First-principles data

Compound  Symmetry  System  Theory  Result
Hg3Pt2Sr  #191  +1.12% shear strain between [0001] and [11-20]  HSE06  near-Fermi-level density of states (DOS, window half-width ≈ 0.2 eV) 0.356 states/eV per atom; E(ε) − E(0) 0.332 meV atom⁻¹; shear stress component 0.399 GPa
anti-CdCl2-type Y2C  -  +4.5% shear strain between [11-20] and [1-100]  r2SCAN+SOC  near-Fermi-level density of states (DOS, window half-width ≈ 0.2 eV) 0.754 states/eV per atom; mean magnitude of the group velocity on the Fermi surface 2.370 10⁵ m/s